## amorphous In-Ga-Zn-O (In:Ga:Zn = 10:1:1), In atom (bonded to 4 O; to 5 O without the defect; 2.30 Å from the defect) at an O vacancy (charge +2; the missing O was bonded to 3 In; nearest metals In at 2.1 Å, In at 2.3 Å, In at 2.5 Å, In at 2.9 Å and In at 3.4 Å)
HSE06 on r2SCAN geometries results
remark: such values missed their lab check, which had only other elements; a learned potential made the glass
quadrupole coupling C_Q of ¹¹⁵In: 223 MHz

## bare Ag(111), ordered monolayer of the thiol C6H5F9S (R-SH → RS* + ½ H2, R = 1H,1H,2H,2H-perfluorohexyl), 2.32 molecules per nm², 1 per cell
optB88-vdW on rev-vdW-DF2 geometries results
remark: not checked against measurements; noisy by about 0.05 eV
work function of the uncoated surface: 4.79 eV